Relaxed structures from a DFT study of Al on B's site next to C on B's site in BN (P63/mmc); at the measured lattice

They can include metastable forms, forms that only their symmetry keeps from distorting, and reference structures, such as a clean host or a free molecule. Many lattices were held, and may come from another functional. Learned potentials proposed many of the starting structures, and made any amorphous part.

A supercell with the defect (1 Al, 82 B, 1 C and 84 N atoms, charge +1), relaxed in r2SCAN:
168
Lattice="-8.764 6.5056 -6.661 -8.764 6.5056 6.661 8.764 6.5056 -6.661" pbc="T T T"
N 0.03 11.558 -11.687
B -1.192 12.282 -11.571
N -1.045 13.728 -11.391
Al -2.518 14.477 -10.679
N -2.502 14.459 -8.637
B -3.79 13.717 -8.391
B -1.222 13.719 -8.38
B -6.264 9.398 -8.32
B -3.758 9.399 -8.32
B -1.251 9.399 -8.319
B 1.256 9.397 -8.315
B 3.758 9.396 -8.305
N -5.01 10.122 -8.313
N -2.505 10.124 -8.318
N 0.001 10.122 -8.316
N 2.505 10.121 -8.315
B -5.017 11.562 -8.31
B -2.506 11.561 -8.323
B 0.008 11.561 -8.31
N -6.262 12.29 -8.314
N -3.757 12.29 -8.319
N -1.251 12.291 -8.329
B -6.269 13.732 -8.312
N -5.008 14.459 -8.318
B -5.014 15.908 -8.321
N -6.259 16.627 -8.313
N 3.725 5.048 -5.046
N -6.259 5.084 -5.023
N -3.763 5.076 -5.01
N -1.266 5.075 -5.012
N 1.229 5.072 -5.035
B -7.505 5.785 -5.021
B -5.004 5.8 -5.018
B -2.512 5.8 -5.008
B -0.017 5.8 -5.023
B 2.478 5.793 -5.039
N -5.012 7.247 -5.023
N -2.516 7.245 -5.008
N -0.025 7.245 -5.026
N 2.454 7.241 -5.035
N -7.512 7.274 -5.016
B -6.232 7.989 -5.023
B -3.756 7.972 -5.011
B -1.266 7.97 -5.012
B 1.22 7.971 -5.029
N -6.247 9.416 -5
N -3.755 9.415 -5.005
N -1.259 9.416 -5.007
N 1.24 9.418 -5.005
B -7.492 10.12 -4.976
B -4.992 10.144 -5.001
B -2.502 10.14 -5.002
B -0.006 10.14 -5.005
B 2.497 10.141 -4.979
N -9.991 11.598 -5.048
N -7.513 11.561 -5.002
N -5.005 11.581 -4.998
N -2.507 11.584 -5
N -0.008 11.585 -5.003
B -8.752 12.314 -5.038
B -6.258 12.294 -5.002
B -3.755 12.307 -4.997
B -1.256 12.306 -5
N -6.258 13.739 -5.01
N -8.756 13.755 -5.036
N -3.759 13.751 -5.005
N -1.26 13.752 -5.01
B -10.013 14.477 -5.035
B -7.503 14.466 -5.022
B -5.011 14.469 -5.005
B -2.508 14.474 -4.997
N -10.01 15.924 -5.017
N -7.501 15.91 -5.026
N -5.011 15.917 -5.01
B -8.75 16.617 -5.03
B -6.258 16.64 -5.019
N 6.278 5.106 -4.907
B 4.956 5.776 -4.899
C -8.699 7.945 -4.89
B 3.698 7.951 -4.89
N -8.744 9.338 -4.901
N 3.747 9.42 -4.898
B -10.028 10.169 -4.896
N 4.86 7.163 -4.695
N -11.272 9.58 -4.691
B -0.003 2.891 -1.651
N 1.25 3.615 -1.653
B -6.255 5.057 -1.655
B -3.754 5.058 -1.656
B -1.253 5.059 -1.659
B 1.247 5.06 -1.66
N -7.511 5.784 -1.657
N -5.007 5.783 -1.664
N -2.504 5.783 -1.665
N -0.001 5.783 -1.663
B -5.004 7.227 -1.663
B -2.504 7.228 -1.671
B -0.003 7.228 -1.666
N -8.764 7.953 -1.659
N -6.26 7.952 -1.659
N -3.756 7.951 -1.672
N -1.252 7.952 -1.671
N 1.251 7.952 -1.656
B -11.268 9.437 -1.726
B -6.257 9.399 -1.654
B -3.755 9.397 -1.664
B -1.253 9.397 -1.666
B 1.249 9.398 -1.659
N -12.519 10.123 -1.658
N -10.016 10.123 -1.655
N -7.513 10.121 -1.655
N -5.009 10.12 -1.661
N -2.505 10.12 -1.661
N 0 10.12 -1.66
B -15.025 11.568 -1.657
B -12.52 11.578 -1.65
B -7.51 11.571 -1.652
B -5.008 11.567 -1.65
B -0.002 11.565 -1.656
N -13.772 12.291 -1.653
N -11.268 12.293 -1.656
N -8.764 12.292 -1.654
N -6.261 12.29 -1.656
B -13.772 13.738 -1.662
B -11.268 13.741 -1.663
B -8.763 13.74 -1.659
B -6.258 13.736 -1.65
N -15.025 14.459 -1.657
N -12.521 14.461 -1.664
N -10.016 14.462 -1.665
N -7.512 14.459 -1.66
B -2.504 2.89 -1.639
N -3.755 3.614 -1.645
N -1.252 3.614 -1.644
B -7.502 7.226 -1.644
B -8.758 9.404 -1.65
B -10.015 11.579 -1.647
B -2.505 11.565 -1.648
N -3.757 12.288 -1.644
N -1.252 12.288 -1.642
B -3.756 13.734 -1.637
B -1.255 13.734 -1.641
N -5.008 14.457 -1.643
N -2.504 14.457 -1.637
N -3.772 5.12 1.622
B -5.023 5.827 1.624
B -2.502 5.813 1.616
N -7.522 7.246 1.644
N -5.015 7.266 1.622
N -2.499 7.256 1.619
B -6.273 7.972 1.633
B -3.755 7.981 1.625
N -8.777 9.412 1.646
N -6.277 9.41 1.625
N -3.751 9.426 1.641
B -7.526 10.136 1.633
B -5.024 10.123 1.619
N -6.268 5.086 1.651
B -7.52 5.802 1.651
B -8.772 7.969 1.651
N -11.276 9.413 1.652
B -12.525 10.135 1.655
B -10.025 10.137 1.653
B -2.497 10.153 1.673
B -3.775 3.69 1.77
N -7.512 5.784 5.008
B -7.514 7.229 5.003
N -8.765 7.951 5.02
